Simulation summary

- Al2Cu3W [P63/mmc]: optB88-vdW density of states within about 0.4 eV of the Fermi energy 0.460 states/eV per atom
- AuCaGaLa [P-43m]: SCAN+rVV10 density of states within about 0.4 eV of the Fermi energy 0.646 states/eV per atom
- Pt3SnTe8 [P2/m], -1.5% biaxial strain in the (010) plane: TASK density of states within about 0.4 eV of the Fermi energy 0.279 states/eV per atom
- gupeiite (Fe3Si), spins ferromagnetic: MS1 density of states within about 0.4 eV of the Fermi energy 0.780 states/eV per atom, spin polarization ratio near the Fermi energy 60.30 %, maximum local spin moment 2.489 μB; vs experiment: Fe3Si (DO3, Fm-3m): ordered moment = 2.2 μB (for Fe, Fe [B] site, 8 Fe neighbours)
- MnAg6Pt2 [Immm], no spin: GGA-PBEsol density of states within about 0.4 eV of the Fermi energy 1.198 states/eV per atom, energy difference ΔE with respect to the ferromagnetically initialised state 2188 meV per Mn atom
- CoNi8Pt2 [C2/m]: DFT-LDA density of states within about 0.4 eV of the Fermi energy 1.498 states/eV per atom, spin polarization ratio near the Fermi energy -49.09 %, maximum local spin moment 1.771 μB
- NiP3Si2 [Cc]: DFT-LDA density of states within about 0.4 eV of the Fermi energy 0.369 states/eV per atom
- CoRu5Sn6 [C2/m], +2.4% biaxial strain in the (001) plane, other dimensions held: r²SCAN density of states within about 0.4 eV of the Fermi energy 0.642 states/eV per atom, spin polarization ratio near the Fermi energy -35.51 %, maximum local spin moment 1.959 μB
- Al4As4Ga3N3 [Imm2], +2.25% shear strain between [010] and [001]: GGA-PBEsol density of states within about 0.4 eV of the Fermi energy 0.136 states/eV per atom, E_strain 1.571 meV atom⁻¹, shear stress component 1.329 GPa
- As [Imma]: HSE06+D3(BJ) density of states within about 0.4 eV of the Fermi energy 0.078 states/eV per atom
- CrCu3 [I4/mmm], on the lattice of CrAu3: DFT-LDA density of states within about 0.4 eV of the Fermi energy 0.437 states/eV per atom, maximum local spin moment 3.598 μB, magnetocrystalline anisotropy K per atom (K > 0 for an easy axis) -0.014 meV atom⁻¹, magnetocrystalline anisotropy energy density (positive for an easy axis) -0.137 MJ/m³, orbital magnetic moment of the most magnetic element -0.022 μB
- C5NbZr5 [C2/m], -0.75% uniaxial strain along [001]: GGA-PBEsol density of states within about 0.4 eV of the Fermi energy 0.333 states/eV per atom, E_strain 0.856 meV atom⁻¹, uniaxial tensile stress (negative in compression) -2.724 GPa
- S5Sb6Se [P1], at 0.5 GPa: r2SCAN+D3(BJ) density of states within about 0.4 eV of the Fermi energy 0.104 states/eV per atom
- RhTiV [P2/c], +3% biaxial strain in the (001) plane: GGA-PBEsol density of states within about 0.4 eV of the Fermi energy 1.096 states/eV per atom, E_strain 21.01 meV atom⁻¹, avg. in-plane stress (+ = tension) 7.711 GPa
- BaZn2 [Imma]: r2SCAN+rVV10 density of states within about 0.4 eV of the Fermi energy 0.626 states/eV per atom
- InMn2Pd4Sn [R-3m], spins ferromagnetic: vdW-DF-cx density of states within about 0.4 eV of the Fermi energy 0.474 states/eV per atom, spin polarization ratio near the Fermi energy -22.38 %, maximum local spin moment 4.024 μB
- Al2Co6Mg3Si [Immm]: HSEsol density of states within about 0.4 eV of the Fermi energy 0.202 states/eV per atom
- As2Ba3Cr2O5Sc2 [I4/mmm]: OFR2 density of states within about 0.4 eV of the Fermi energy 0.277 states/eV per atom, maximum local spin moment 2.990 μB
- Ag3Au3In5Sn [P3m1]: N12 (remark: doubtful) density of states within about 0.4 eV of the Fermi energy 0.401 states/eV per atom
- NiSc6Zn5 [Immm]: r²SCAN density of states within about 0.4 eV of the Fermi energy 0.675 states/eV per atom
- Ga6MnNi5 [Immm], +2% biaxial strain in the (001) plane: r²SCAN (remark: not the ground state; doubtful: it relaxed to a cell whose proportions differ from the given one's by over 8%) density of states within about 0.4 eV of the Fermi energy 0.459 states/eV per atom, spin polarization ratio near the Fermi energy -10.40 %, maximum local spin moment 3.501 μB, E_strain 6.131 meV atom⁻¹, avg. in-plane stress (+ = tension) 3.685 GPa
- BaCa2Zn11 [Immm], +3.38% shear strain between [001] and [100]: r2SCAN+SOC density of states within about 0.4 eV of the Fermi energy 0.333 states/eV per atom
- ordered Ba0.5Sr0.5MgAg [Cmcm]: MVS density of states within about 0.4 eV of the Fermi energy 0.645 states/eV per atom
- TiNbSn2S8 [P2/m]: rev-vdW-DF2 density of states within about 0.4 eV of the Fermi energy 0.319 states/eV per atom